compound & system & theory & remark & result \\
\hline
added carbon atom in amorphous W$_{64}$B$_{20}$N$_{16}$ & in one cell, at the most stable site, with nearby atoms W 2.06, W 2.08, W 2.12, W 2.25, W 2.26 Å away & r2SCAN & a most stable site has a host atom moved to another place, and a lower one may have been missed; a learned potential made the glass & lowest of the three C vibrational frequencies with host atoms fixed 496 cm⁻¹; vibrational wavenumber of C in the frozen host (intermediate of three modes) 516 cm⁻¹; highest of the three C vibrational frequencies with host atoms fixed 723 cm⁻¹ \\
added carbon atom in amorphous Ta$_{50}$Si$_{20}$N$_{30}$ & in one cell, at the most stable site, with nearby atoms Ta 2.06, Ta 2.09, Ta 2.23, Ta 2.31, Ta 2.36, Ta 2.44 Å away & r2SCAN & a most stable site has a host atom moved to another place, and a lower one may have been missed; a learned potential made the glass & lowest of the three C vibrational frequencies with host atoms fixed 416 cm⁻¹; vibrational wavenumber of C in the frozen host (intermediate of three modes) 498 cm⁻¹; highest of the three C vibrational frequencies with host atoms fixed 823 cm⁻¹ \\
subsurface interstitial C under the Sc-terminated ScSi(010) surface & axes c < a < b, 1.7 C atoms/nm², most stable site up to 2.15 Å deep & rev-vdW-DF2 & a host atom moved far off its site & lowest of the three vibrational frequencies of C (host atoms fixed) 226 cm⁻¹; C local vibrational mode (LVM) frequency, middle of three, host frozen 399 cm⁻¹; highest of the three vibrational frequencies of C (host atoms fixed) 466 cm⁻¹ \\